Within harmonic transition-state theory on optB88-vdW//rev-vdW-DF2, the reaction Si2H6* + Cl* → SiH3SiH2* + HCl* on Si-terminated tetragonal WSi2(112) (remark: the same calculation in rev-vdW-DF2 missed its lab check on barriers; a lower path, on which other bonds change too, may exist) is found to have a log10 of the forward reaction rate per site in s⁻¹ at unit coverages and 200 °C of -3.1, a log10 of the forward reaction rate per site in s⁻¹ at unit coverages and 300 °C of -0.5, a log10 of the forward reaction rate per site in s⁻¹ at unit coverages and 400 °C of 1.4 and a log₁₀(k_−1/s⁻¹), reverse step, per site with θ = 1 for each reacting adsorbate, T = 300 °C of 4.7.
the first transition state in the aqueous cleavage of the Si-O bond of SiH3-OH by HF2⁻ (3 further explicit waters, etchant at 1 mol/L, associative path; at this point: Si-F forms and 2 H transfers) was studied in B3LYP-D4/C-PCM, where its d(Si–O) for the bond to the leaving group equals 1.678 Å, its imaginary-mode frequency ν_i (magnitude) equals 151 cm⁻¹, its silicon–fluorine separation along the forming bond equals 2.181 Å and its attack angle relative to the bond to the leaving group equals 84 deg.
Within PBEsol, migration of the cobalt interstitial in zinc-blende Si0.5Ge0.5 (space group F-43m, #216) (an ordered alloy, path: the lowest for long-range travel, charge +1) (remark: a rival form or path lies close; not checked against measurements) is found to have a volume of migration, defined as +∂E_m/∂p of 0.4 Å3, a strain derivative of the migration barrier for biaxial strain in the (001) plane (tensile positive), minimum over orientations of -2 meV/%, a dE_m/dε for in-plane biaxial strain, (001) plane (ε > 0 in tension, max. over orientations) of -2 meV/%, a min. dE_m/dε over orientations (uniaxial stress ∥ [110], tensile ε > 0) of -15 meV/% and a largest (most positive) strain coefficient of the migration energy among orientations, under uniaxial tension along [110] of 12 meV/%.
Within r²SCAN, a Vac_O-Vac_O pair in wurtzite BeO (space group P63mc, #186) (q = +2) (remark: the vacancy's electrons may be shared out unevenly) is found to have a Q_Be (Bader, single atom at r = 1.3 Å from the defect centre) of 0.37 e, a ⟨q_Bader⟩ over 3 Be atoms at 2.1 Å from the defect centre of 1.67 e, a ⟨q_Bader⟩ over 4 O atoms at 2.3 Å from the defect centre of -1.75 e, a Q_Be (Bader, single atom at r = 2.9 Å from the defect centre) of 1.66 e, a ⟨q_Bader⟩ over 2 Be atoms at 3.0 Å from the defect centre of 1.70 e and a ⟨q_Bader⟩ over 2 O atoms at 3.3 Å from the defect centre of -1.75 e.
Within transition-state theory on r²SCAN+rVV10, trimethylaluminium adsorbed on bare TiN(100) surface (cell footprint 1.16 nm²) (remark: not checked against measurements) is found to have an activation energy of non-dissociative desorption at 250 °C (Arrhenius) of 2.05 eV, a log₁₀ of the Arrhenius prefactor for desorption of the intact molecule, in s⁻¹, at 250 °C of 19.3, a common logarithm of k_des in s⁻¹ for the molecularly adsorbed species leaving intact at 150 °C of -5.1, a common logarithm of k_des in s⁻¹ for the molecularly adsorbed species leaving intact at 250 °C of -0.4, a common logarithm of k_des in s⁻¹ for the molecularly adsorbed species leaving intact at 350 °C of 2.7 and a common logarithm of k_des in s⁻¹ for the molecularly adsorbed species leaving intact at 450 °C of 5.0.
Within rev-vdW-DF2, a cyclopentadienyl (Cp) adlayer on Ir(211) (1.09 nm² of surface per periodic cell) (remark: not checked against measurements) is found to have an average formation energy per adsorbate at a coverage of 0.9 nm⁻², relative to gas-phase CH4 and H2 of 3.14 eV, an average formation energy per adsorbate at a coverage of 1.8 nm⁻², relative to gas-phase CH4 and H2 of 3.26 eV, an average formation energy per adsorbate at a coverage of 2.7 nm⁻², relative to gas-phase CH4 and H2 of 3.52 eV and an average formation energy per adsorbate at a coverage of 3.7 nm⁻², relative to gas-phase CH4 and H2 of 4.10 eV.
A Sn atom (in ClSn; bonded to Cl, and to 3 Cu of the surface) of reacted SnCl4 (split into Cl2Sn (on Cu) and 2 × Cl (on Cu)) on bare Cu(111) (coverage 1.14 per nm²) was studied in r²SCAN ΔSCF on r²SCAN+rVV10 geometries (remark: not checked against measurements; other products may be lower), where its ΔE_B(Sn 3d5/2) relative to Sn bound to 4 Cl in SnCl4(g), with the adsorbate-free work function φ added to the Fermi-referenced E_B equals -4.48 eV, its Sn 3d5/2 BE shift due to initial-state effects, relative to Sn with bonds to 4 Cl in SnCl4 vapor, with the adsorbate-free surface's WF added equals -1.29 eV and its screening contribution to the Sn 3d5/2 binding energy shift with respect to Sn bound to 4 Cl in gaseous SnCl4, with the work function of the adsorbate-free surface added equals -3.19 eV.
Within PBEsol on r²SCAN geometries, Mn replacing Ru at the I_1 fault, (0001) plane, in Ru (space group P63/mmc, #194) (remark: not checked against measurements; this method finds another magnetic state) is found to have a segregation energy at the site closest to the fault plane (negative = bound) of 0.010 eV.
the titanium–thallium neutral-atom pair in isolation (lowest-energy state found, separate α and β spatial orbitals) was studied in scalar-relativistic r²SCAN, where its S² expectation value at an internuclear distance of 1.3 Å equals 8.76, its S² expectation value at an internuclear distance of 1.4 Å equals 8.76, its S² expectation value at an internuclear distance of 1.5 Å equals 8.76, its S² expectation value at an internuclear distance of 1.6 Å equals 8.76, its S² expectation value at an internuclear distance of 1.8 Å equals 3.98 and its S² expectation value at an internuclear distance of 2 Å equals 8.76.
A Zn atom (with a share of the trapped electrons; neighbours O at 1.96 and 1.97 Å; nearest metal Ga at 2.40 Å; 4.02 Å from the defect) at an O vacancy holding one H (charge -1; as H on metal; the missing O was bonded to 1 Ga and 3 Zn; nearest metals Ga at 1.7 Å, Zn at 1.8 Å, Zn at 2.1 Å, Ga at 3.7 Å and In at 3.7 Å) in a-InGaZnO4 at a low density of 4.75 g/cm³ was studied in r²SCAN (remark: not checked against measurements; a learned potential made the glass; it may ionize in a larger cell; metals trap two of the electrons, and in HSE06 such forms are almost never as stable as charge +1; without the cell's charged background, about 0.2 eV higher per unit of positive charge; with the core hole its sign may differ), where its Zn 1s binding energy shift without final-state effects, relative to the Zn average in the defect-free film equals 0.34 eV and its Zn 1s binding energy shift without final-state effects, relative to the same atom in the absence of the defect equals -0.22 eV.
Within r²SCAN, the nonpolar orthorhombic Pbcn polymorph of HfO2 at an Co cation fraction of 6.25% and a compensating O-vacancy site fraction of 3.12% (fully relaxed, single Hf30Co2O62 SQS) (remark: not checked against measurements) is found to have an energy referenced to the polar Pca21 structure of 52.4 meV per formula unit.
Within PBE0-D3(BJ)//ωB97X-D3(BJ), the electron-impact fragmentation of ZrCl4(PH3) gas into the cation ZrCl3(PH3)⁺ and the atomic anion Cl⁻ (remark: not checked against measurements) is found to have a thermochemical threshold at 0 K of 7.57 eV.